Simulation summary

Task: estimate the hybrid DFT (HSE06) result for Bi₂Fe₂O₇ [Ima2, #46].
Answer: theoretical min. direct gap 0.72 eV

Q: What does PBEsol+DMFT at 600 K with a fixed double counting, paramagnetic give for Y₄Fe₃CoB₄ [P-42m, #111] (double counting: fixed, bands: pbesol, kelvin: 600)?
A: The paramagnetic DMFT band gap is 0.0 eV, the DMFT mass enhancement is 1.22, the linear specific-heat coefficient γ (DMFT, per f.u.) is 35.2 mJ/(mol K²), the maximum persistent local moment μ_loc (one Cartesian component, paramagnetic DMFT) is 0.32 μB and the maximum root-mean-square z component of the instantaneous local moment in DMFT is 1.72 μB.

Task: estimate the r2SCAN+rVV10 result for BiCuTiO₄ [P4mm, #99].
Answer: formation energy per atom -1.92 eV atom⁻¹

Task: estimate the DFT (r2SCAN) result for TiMo2In [Cmc21].
Answer: cell volume per atom 17.8 Å³ per atom

Task: estimate the DFT (r2SCAN) result for La₂Fe₃Sn₅ [P2, #3].
Answer: ρ 7.24 g cm⁻³, signed distance to the hull of all other phases (positive above) 67 meV/atom, E_coh 4.20 eV atom⁻¹ and N(EF) 0.53 per eV per atom

Task: estimate the r2SCAN+rVV10 result for a (211)-oriented In₂GeS surface [I-42d, #122].
Answer: specific surface energy 0.67 J/m^2

Q: What does DFT (r2SCAN) give for La₁₅Ni₈O₃₂ [Cm, #8]?
A: The cell volume per atom is 13.4 Å³ per atom.

Q: What does spin-polarised G0W0 from HSE06 (with PBEsol+U's spin-orbit coupling added) give for Ag₃Mn(NO₃)F₆ [P1, #1] (start: HSE06)?
A: The SOC-corrected G₀W₀ bandgap (HSE06 starting point) is 5.03 eV, the conduction band edge spin splitting (HSE06+G0W0 with SOC) is 0.31 eV and the onset of unoccupied d states measured from EC (G0W0+SOC, HSE06 starting point) is 0.00 eV.

Q: What does DFT (r2SCAN) give for CoGe [P2₁/c, #14]?
A: The modulus of rigidity (G) is 81 GPa and the Young's modulus E is 201 GPa.

Q: What does DFT (r2SCAN) give for Ga₃O₄ [R3m, #160]?
A: The ρ is 5.54 g cm⁻³, the signed distance to the hull of all other phases (positive above) is 64 meV/atom and the E_coh is 4.77 eV atom⁻¹.

Q: What does DFT (r2SCAN) give for ordered W₀.₅Mo₀.₅N₂ [P-6m2, #187]?
A: The formation energy per atom is -0.39 eV atom⁻¹.

Task: estimate the r2SCAN+rVV10 result for PO [P-3m1, #164].
Answer: K0 22 GPa

Q: What does r2SCAN+rVV10 give for HfNi₄As₄ [P2₁/m, #11]?
A: The cell volume per atom is 14.9 Å³ per atom.

Q: What does DFT (r2SCAN) give for Mn₂PdGa [I4/mmm, #139]?
A: The magnetization M is 0.00 μB per atom.

Task: estimate the r2SCAN+rVV10 result for CrHfNSe2 [P21/m].
Answer: formation energy per atom -1.35 eV atom⁻¹

Q: What does DFT (r2SCAN) give for CaCuSnS₂ [P4/nmm, #129]?
A: The cell volume per atom is 21.9 Å³ per atom.